{"compound": "pristine Cu(111) against a methylated amorphous SiO2 model of SiOCH bearing 2.8 Si-CH3 and 1.4 OH groups per nm²", "system": "initial uptake of (ethylcyclopentadienyl)(pyrrolyl)ruthenium after the inhibitor bis(dimethylamino)dimethylsilane (100 Pa; a full layer wherever it stays), under 10 Pa of precursor", "method": "transition-state theory on r²SCAN+rVV10 (no better than guessing on published processes)", "remark": "this method missed its lab check on sticking probabilities; first steps on ideal surfaces, not a film's selectivity; one patch of a glass that a learned potential made; the limits are for a further step that takes 1 s or no time; the slab may have a lower form; this approach missed its lab check on selectivity; uptake on Cu(111) may be too high; uptake on SiOCH is rough", "log10 uptake-rate ratio, Cu(111) over SiOCH, at 250 °C (lower bound)": 11.0, "upper estimate of log10 of the uptake rate on Cu(111) relative to SiOCH at 250 °C": 14.0}